DFT (PBEsol) gives Zn2SeS in P3m1 ([11-20] axis strained uniaxially by -2%) a strain averaged over the two transverse directions of 0.577 %. DFT (PBE) gives CuO in P42/mmc ([110] axis strained uniaxially by -1%) a strain averaged over the two transverse directions of 0.449 %. DFT (PBEsol) predicts that ZrTaC2 in R-3m ([0001] axis strained uniaxially by -1.2%) has a strain averaged over the two transverse directions of 0.298 %. DFT (r2SCAN) predicts that Mg2Cd3Te5 in R3m ([0001] axis strained uniaxially by +1%) has a strain averaged over the two transverse directions of -0.279 %. DFT (PBEsol) gives HfZrO4 in P-4m2 ([110] axis strained uniaxially by +0.8%) a strain averaged over the two transverse directions of -0.155 %. DFT (PBEsol) gives 1T-PdTe2 ([1-100] axis strained uniaxially by +1%) a strain averaged over the two transverse directions of -0.377 %. r2SCAN+rVV10 predicts that ZrHf2SSe5 in P3m1 ([0001] axis strained uniaxially by +0.5%) has a strain averaged over the two transverse directions of -0.027 %. DFT (PBE) predicts that TiMoN2 in P-3m1 ([1-100] axis strained uniaxially by +2%) has a strain averaged over the two transverse directions of -0.436 %. DFT (PBEsol) predicts that ScGe2NbO8 in I-4 ([001] axis strained uniaxially by +2%) has a strain averaged over the two transverse directions of -0.407 %. DFT-LDA predicts that Zr10SiAsSb6 in P-31m ([0001] axis strained uniaxially by -1%) has a strain averaged over the two transverse directions of 0.241 %. DFT (PBEsol) gives Si6Ge5Sn in P3m1 ([0001] axis strained uniaxially by -2%) a strain averaged over the two transverse directions of 0.405 %. DFT (PBE) gives Co2PtPdSi2 in P-4m2 ([001] axis strained uniaxially by +4.5%) a strain averaged over the two transverse directions of -1.080 %. DFT (PBEsol) gives Cd5S4Te in R3m (+1.5% uniaxial strain along [0001]) a strain averaged over the two transverse directions of -0.465 %. DFT (r2SCAN) gives La2YAl3O9 in P-3m1 ([11-20] axis strained uniaxially by +0.8%) a strain averaged over the two transverse directions of -0.168 %. DFT (PBEsol) gives LaH2F in P6/mmm ([11-20] axis strained uniaxially by -3%) a strain averaged over the two transverse directions of 0.519 %. DFT (r2SCAN) gives Ruddlesden-Popper Sr2ZrO4 in I4/mmm (-0.5% uniaxial strain along [110]) a strain averaged over the two transverse directions of 0.147 %.